First-principles data

At the LAK ΔSCF on r2SCAN geometries level, an In atom (with a share of the trapped electrons; neighbours O at 2.07, 2.09 and 2.21 Å; nearest metal Zn at 2.63 Å; 1.83 Å from the defect) at an O vacancy holding one H (charge -1; as H on metal; the missing O was bonded to 2 In, 1 Ga and 1 Zn; nearest metals Zn at 1.8 Å, In at 1.8 Å, Ga at 1.9 Å, In at 2.7 Å and Ga at 3.3 Å) in amorphous InGaZnO4 (cooled at 270 K/ps) (remark: not checked against measurements; a learned potential made the glass; it may ionize in a larger cell; metals trap two of the electrons, and in HSE06 such forms are almost never as stable as charge +1; includes a lasting rearrangement of the glass; without the cell's charged background, about 0.2 eV higher per unit of positive charge) shows a ΔBE(In 3d) relative to the In mean in the defect-free film of -0.96 eV.